Computed values

| Formula | Symmetry | System | Theory | Result |
|---|---|---|---|---|
| CoBa2HgO4 | P4/mmm | +1.5% strain along the [100] axis, no transverse cell relaxation | DFT (PBEsol) | density of states N(E) averaged over approximately EF ± 0.2 eV 0.357 states/eV per atom; spin polarization near EF -54.48 %; largest local magnetic moment (spin contribution) 1.653 μ_B; E_strain 1.317 meV/atom; σ_uniaxial (tensile > 0) 1.781 GPa |
| Hf2N2O | C2/c | -1% biaxial strain parallel to (001) | HSE06 hybrid DFT | theoretical band gap 3.24 eV |
| Ni2Co2GeSi3 | Pm | -4.5% biaxial strain parallel to (100) | DFT (PBEsol) | unit cell dimension a 5.481 Å; b-axis lattice constant 3.013 Å; cell length c 5.528 Å; mass density 7.135 g/cm³; average distance from each atom to its closest neighbor 2.260 Å; d_min(Si–first shell) 2.233 Å |
| SnNiCuAg | Pmn2_1 | - | DFT (PBE) | E_form 0.01 eV/atom |
| PdNi | P-6m2 | +2.25% biaxial strain in the (10-10) plane | DFT (PBEsol) | mean atomic volume 13.1 A^3/atom |
| ordered Mg0.4Zn0.6O | C2/m | +4.5% [010]/[100] shear strain | DFT (PBE) | average distance from each atom to its closest neighbor 2.127 Å; d_min(Zn–first shell) 2.140 Å; longest Zn bond length in the first coordination shell 2.203 Å |
| Co6NbTi | P4/mmm | [001] axis strained uniaxially by +2% | SevenNet-0 (machine-learned potential) | E_strain 1.335 meV/atom; σ_uniaxial (tensile > 0) 1.827 GPa |
| InBAl2N4 | Pmm2 | - | DFT (PBE) | theoretical band gap 0.86 eV |
| HfNb3N4 | P-6m2 | - | SCAN | theoretical band gap 0.00 eV |
| GaAlP2 | R3m | R3m order with 50% unlike pairs | DFT (PBE) | mean atomic volume 20.9 A^3/atom |
| Mn2HgTe3 | I-4m2 | spins alternating (110) planes | DFT (PBE) | net spin moment 0.00 μ_B/atom |
| WPCl | P-6m2 | - | PBE+D3(BJ) | unit cell dimension a 3.012 Å; cell length c 12.93 Å; mass density 8.183 g/cm³; average distance from each atom to its closest neighbor 2.503 Å |
| AlGa3Y4N8 | P3m1 | - | PET-OMat-S (machine-learned potential) | E_form -1.00 eV/atom |
| CsGeBrCl2 | P4/mmm | lattice parameters set to CsSnBrCl2 values | DFT (PBE) | CBM effective mass 0.22 m_e |
| layered perovskite potassium tetrafluoromanganate(II) | - | +0.5% biaxial strain parallel to (001) | DFT (PBEsol) | relative change in the (001) interplanar spacing -0.376 % |
| wurtzite silicon carbide | - | +0.5% biaxial strain parallel to (0001) | DFT (PBE) | E_strain 0.921 meV/atom; average in-plane normal stress (+ tensile, − compressive) 2.866 GPa |